First-principles data

1. BaCe4S8 (space group C2/m): r2SCAN+rVV10 mean Bader effective charge QB of Ba 1.56 e, mean Bader effective charge QB of Ce 1.96 e, mean Bader effective charge QB of S -1.17 e
2. orthorhombic LaAu3Zn2 (space group No. 63): r²SCAN mean atomic volume 20.2 Å³/atom
3. orthorhombic Tl2FeSnF6 (space group No. 59): r2SCAN+U average spin moment ms per Fe site including the moments it induces 4 μB
4. orthorhombic La2Mg5 (space group No. 72): r²SCAN colour parameter L* 83, a* (CIELAB colour) 1, CIELAB b* 2, CIELAB chroma 2
5. SrNpZrO6 (space group P-31c): r2SCAN+U NN Np–O separation 2.07 Å, NN Zr–O separation 2.11 Å, NN Sr–O separation 2.56 Å
6. monoclinic LaPtAu (space group No. 12): r²SCAN D(EF) 0.53 per eV per atom
7. tetragonal Sc5Ru4Ir (space group No. 123): r²SCAN DOS(EF) (with SOC) 0.60 per eV per atom, atomisation energy per atom including spin-orbit effects 5.76 eV/atom
8. hexagonal Zr2Ir3Al (space group No. 194): r²SCAN unscreened plasma energy of the conduction electrons 3.63 eV, lowest principal unscreened plasma frequency 3.38 eV, lowest plasmon frequency 18.37 eV, plasmonic quality factor −ε1/ε2 at 633 nm 0.07, solar absorptance of an opaque sample 40 %, luminous transmittance of a 10 nm thick film 20 %
9. rhombohedral Na3Ag3NiF8 (space group No. 166): r2SCAN+U magnetic moment at the Ni site 1.74 μB
10. monoclinic InRuI6 (space group No. 5): r2SCAN+rVV10 magnetic moment at the Ru site 0.73 μB
11. tetragonal PaP2 (space group No. 129): r²SCAN resistivity × MFP, worst axis 63.2 ×10⁻¹⁶ Ω m²
12. monoclinic Y2NiAlO6 (space group No. 14): HSE highest Ni on-site moment magnitude within atom-centered spheres 0.91 μB
13. cubic Mo4Fe25 (space group No. 217): r²SCAN D(EF) 0.97 per eV per atom
14. tetragonal CaHf2Pd3 (space group No. 123): r²SCAN hyperbolic window width 0.00 eV, mean imaginary dielectric constant ε₂ due to interband transitions at wavelengths of 800 to 2500 nm 27
15. tetragonal TiPt6In (space group No. 123): r²SCAN Ti 3d PDOS at EF (states/eV/Ti atom) 0.30, Pt 5d PDOS at EF (states/eV/Pt atom) 0.57, In 5s PDOS at EF (states/eV/In atom) 0.033, In 5p PDOS at EF (states/eV/In atom) 0.12
16. monoclinic Ti2Pd2Pt5 (space group No. 12): r²SCAN ħω_p 3.64 eV, r.m.s. Fermi speed 3.64 ×10⁵ m/s, ρλ 15.2 ×10⁻¹⁶ Ω m², minimum plasma frequency 3.12 eV, highest plasma frequency ωp in any direction 3.99 eV, ρλ product along the best axis 12.7 ×10⁻¹⁶ Ω m²
17. tetragonal CeCrN2H (space group No. 123): r²SCAN energy above the ground-state hull 14 meV/atom, cohesive energy per atom 4.93 eV/atom, volumetric mass density 7.13 g/cm^3
18. cubic NbFeRhZn (space group No. 216): r²SCAN average spin moment ms per Fe site including the moments it induces 1.62 μB
19. tetragonal LaCeSbO2 (space group No. 107): r²SCAN mean atomic volume 21.7 Å³/atom
20. orthorhombic Ce2CoTiS5 (space group No. 36): r²SCAN mean Bader effective charge QB of Ce 1.86 e, mean Bader effective charge QB of Co 0.64 e, mean Bader effective charge QB of Ti 1.64 e, mean Bader effective charge QB of S -1.20 e
21. Ta3MnFe8 (space group R3m): r²SCAN shear modulus of elasticity 112 GPa, E 281 GPa, Poisson coefficient 0.25, volumetric mass density 10.9 g/cm^3, bulk modulus of elasticity 188 GPa, universal anisotropy factor AU 0.09
22. Ti2I3Cl (space group Pmn21): r2SCAN+U+rVV10 shifted to the HSE06 gap index of refraction for a-polarized light (589 nm) 2.20, nb(589 nm) 2.22, refractive index nc at 589 nm 2.09
23. Zr6Ni16Si7 (space group Fm-3m): r²SCAN Zr 4d PDOS at EF (states/eV/Zr atom) 0.64, Ni 3d PDOS at EF (states/eV/Ni atom) 0.54, Si 3p PDOS at EF (states/eV/Si atom) 0.29
24. tetragonal Y2RuAu (space group No. 123): r²SCAN imaginary part of the interband dielectric function at 0.5 eV 41, imaginary part of the interband dielectric function at 0.75 eV 30, imaginary part of the interband dielectric function at 1 eV 22, imaginary part of the interband dielectric function at 1.25 eV 20, imaginary part of the interband dielectric function at 1.5 eV 16, imaginary part of the interband dielectric function at 2 eV 12